Simulation summary

* decomposition of TiCl3* into TiCl2* and Cl* over Si/Ti-terminated TiSi2(131) in the C54 phase (lattice constants ordered a < b < c): rev-vdW-DF2 (remark: this method missed its lab check) Ea from the adsorbed reactant 0.72 eV
* the reaction Ru(acac)2(CO)* → Ru(acac)2* + CO* on Ru(10-15), acac: acetylacetonate: RPBE//rev-vdW-DF2 Ea from the adsorbed reactant 0.02 eV
* bond-breaking step that turns adsorbed Ti(NH)F3 into adsorbed Ti(NH)F2 plus fluorine adatom on N/Ti-terminated TiN(100): optB88-vdW//rev-vdW-DF2 (remark: the same calculation in rev-vdW-DF2 missed its lab check) Ea from the adsorbed reactant 1.62 eV
* the reaction SiO* → O* + Si* on Mo(110) precovered with 16.9 Si per nm², 1.12 nm² cell: rev-vdW-DF2 (remark: this method missed its lab check on clean surfaces' barriers; the barrier may be too high, as the path starts above the reactants' lowest state) Ea from the adsorbed reactant 0.62 eV, transition-state energy referenced to the vapor-phase reactant -1.45 eV, change in apparent activation energy relative to the clean surface, both measured from the gas phase 1.81 eV
* dissociation of adsorbed CHC(C)OH into adsorbed CHC(C)O and H on Rh(211): rev-vdW-DF2 (remark: this method missed its lab check) Ea from the adsorbed reactant 0.77 eV
* the reaction SiICH3* → SiCH3* + I* on Si-terminated hexagonal MoSi2(10-11): rev-vdW-DF2 (remark: this method missed its lab check) Ea from the adsorbed reactant 0.29 eV
* CCCCC* → CCC* + C2* step on ruthenium/silicon-terminated CsCl-type RuSi(110): RPBE//rev-vdW-DF2 (remark: the surface itself rearranges) Ea from the adsorbed reactant 1.77 eV
* scission of surface-bound SiClCH3 into surface-bound CH3 and SiCl on Ir(111): optB88-vdW//rev-vdW-DF2 (remark: the same calculation in rev-vdW-DF2 missed its lab check) Ea from the adsorbed reactant 0.68 eV
* SiCl2CH3* → CH3* + SiCl2* over Ni-terminated δ-Ni2Si (100) (b < a < c): RPBE//rev-vdW-DF2 Ea from the adsorbed reactant 0.84 eV
* reaction Al(CH3CH(CH2)CH3)2(CH3O)* → Al(CH3CH(CH2)CH3)2* + CH3O* on Al-terminated Al3Ta(110): RPBE//rev-vdW-DF2 (remark: a bond is so stretched that an adsorbate may be little more than its pieces) Ea from the adsorbed reactant 0.78 eV
* bond-breaking step that turns adsorbed CH2OH into adsorbed CHOH plus hydrogen adatom on Co/Si-terminated CoSi2(110): RPBE//rev-vdW-DF2 Ea from the adsorbed reactant 0.65 eV
* the reaction CCCC* → 2 C2* on Ni/Si-terminated NiSi(111): r2SCAN+rVV10//rev-vdW-DF2 (remark: the same calculation in rev-vdW-DF2 missed its lab check; the saddle has no imaginary mode on a rigid slab) Ea from the adsorbed reactant 1.58 eV
* the reaction Al(N(CH3)2)Cl2* → AlCl2* + N(CH3)2* on Al/Sc-terminated Al3Sc(111): optB88-vdW//rev-vdW-DF2 (remark: the same calculation in rev-vdW-DF2 missed its lab check) Ea from the adsorbed reactant 0.89 eV, transition-state energy referenced to the vapor-phase reactant -1.22 eV